cleavage of bromine from surface-bound AlBrCl2, with AlCl2 and Br both staying adsorbed, on Al3Ti(110) terminated by aluminum; rev-vdW-DF2 (remark: this method puts whole depositions too far uphill); Δ_rE for separately adsorbed species 0.14 eV
CO on N/Ti-terminated TiN(100); rev-vdW-DF2; change in zero-point vibrational energy (ZPVE) upon adsorption 0.06 eV; q_Bader(ads) -0.27 e; work function change upon adsorption at one adsorbate per 1.07 nm² 0.28 eV; wavenumber of the stiffest harmonic adsorbate mode 1961 cm⁻¹
initially bare (110)-oriented rutile TiO2 after a surface uptake of 5.2 × 10¹⁴ HCl/cm², 1.15 nm² supercell; rev-vdW-DF2//r2SCAN+rVV10 (remark: a rebuilt layer, which a real surface needn't reach; sensitive to the slab's thickness); change in the vacuum level from the unmodified surface, with potentials aligned deep in the slab 0.39 eV
calcium–germanium neutral-atom pair in isolation, lowest state identified, spin-unrestricted SCF; scalar-relativistic r2SCAN; expectation value of S² at a separation of 0.2 Å 2.00; expectation value of S² at a separation of 0.25 Å 2.23; expectation value of S² at a separation of 0.3 Å 2.02; expectation value of S² at a separation of 0.35 Å 2.01; expectation value of S² at a separation of 0.4 Å 2.01; expectation value of S² at a separation of 0.45 Å 6.01